{"formula": "Hg6 S5 Se1", "sg": "P1, triclinic", "xc": "rVV10", "energy of formation [eV per atom]": -0.20}
{"formula": "B1 In1 N2", "sg": "I-42d, tetragonal", "xc": "GW (G0W0@r2SCAN)", "theoretical band gap [eV]": 3.00}
{"formula": "Ga1 Pt1 Sc1", "sg": "P-6m2, hexagonal", "xc": "HSE06", "remark": "without LO-TO splitting", "top optical phonon [cm⁻¹]": 240}
{"formula": "RbIrF₆ (rubidium hexafluoroiridate(V))", "sg": "R-3m, rhombohedral", "xc": "r²SCAN", "volume [Å³ per atom]": 16.3}
{"formula": "H1 K1 Rb2 Te1", "sg": "P4/mmm, tetragonal", "xc": "PET-OMat-S (machine-learned potential)", "lowest optical phonon at the zone centre (negative if imaginary) [cm⁻¹]": 31.98}
{"formula": "MgYScIn", "sg": "F-43m", "xc": "r²SCAN", "density [g/cm³]": 4.638, "mean distance to the nearest neighbour [Å]": 3.166, "lattice constant a [Å]": 7.312, "mean distance from the Y site to its 8 nearest neighbours [Å]": 3.166}
{"formula": "Ga2 Ge1 In1", "sg": "P4/mmm, tetragonal", "xc": "PBEsol", "remark": "without LO-TO splitting", "top optical phonon [cm⁻¹]": 144}
{"formula": "Cd2 Cl1 I5 Mn1", "sg": "Cm, monoclinic", "case": "[100] axis strained uniaxially by +1.5%", "xc": "HSE06", "largest spin moment on one atom [μB]": 4.592}
{"formula": "Ag1 Au2 Rb1 Se2", "sg": "C2/m, monoclinic", "case": "lattice parameters set to CsAgAu₂Se₂ values", "xc": "HSE06", "theoretical band gap [eV]": 2.31}
{"formula": "Ag3 Sb1", "sg": "Pmmn, orthorhombic", "xc": "r²SCAN", "density of states within about 0.2 eV of the Fermi level [states/eV per atom]": 0.188}
{"formula": "LaAgSSe", "sg": "R-3m", "xc": "N12", "volume [Å³ per atom]": 24.6}
{"formula": "Ba1 Ir1 Rh1 Sn2", "sg": "I-4m2, tetragonal", "xc": "r²SCAN", "resistivity at 300 K [μΩ cm]": 25.7}
{"formula": "Br6 N1 O2 P1", "sg": "C2/m, monoclinic", "xc": "HSE06+D3(BJ)", "energy of formation [eV per atom]": -0.21}
{"formula": "Br1 Cs1 F2", "sg": "Pnnm, orthorhombic", "case": "at 6 GPa", "xc": "r²SCAN", "mean electronic relative permittivity": 2.812, "long-wavelength refractive index (mean over directions)": 1.677}
{"formula": "YAlO2S", "sg": "P4mm", "xc": "HISS", "volume [Å³ per atom]": 14.4}
{"formula": "Ni1 Si1 Sn2 Sr1", "sg": "I4mm, tetragonal", "xc": "HSE06", "theoretical band gap [eV]": 0.00}